Calculated properties

HfZrAs2 (P63mc, hexagonal)
functional: DFT (r2SCAN)
formation energy: -1.2 eV/atom

RbBrF6 (rubidium hexafluoridobromate(V)) (R-3, rhombohedral)
functional: DFT (r2SCAN)
formation energy: -1.6 eV/atom

CeTa3O9 (C2/m, monoclinic)
functional: r²SCAN+U
formation energy: -3.4 eV/atom

Gd2AuGe (Amm2, orthorhombic)
functional: DFT (r2SCAN)
formation energy: -0.9 eV/atom

AgPu(PO4)2 (P-1, triclinic)
functional: DFT (r2SCAN)
formation energy: -2.3 eV/atom

Na2Mg2SbP (P4mm)
functional: DFT (r2SCAN)
formation energy: -0.7 eV/atom

Sc2ZrPt (Cmcm)
functional: DFT (r2SCAN)
formation energy: -0.7 eV/atom

K2Cu3ZrF12 (C2, monoclinic)
functional: r²SCAN+U
formation energy: -2.7 eV/atom

Pd2IrSe2 (Ibam, orthorhombic)
functional: DFT (r2SCAN)
formation energy: -0.2 eV/atom

Ca3Pd3Sn (Cmcm, orthorhombic)
functional: DFT (r2SCAN)
formation energy: -0.7 eV/atom

CrFe4Co10Ge5 (R-3m, rhombohedral)
functional: DFT (r2SCAN)
formation energy: -0.2 eV/atom

PuSi2 (plutonium disilicide) (P6/mmm, hexagonal)
functional: DFT (r2SCAN)
formation energy: -0.6 eV/atom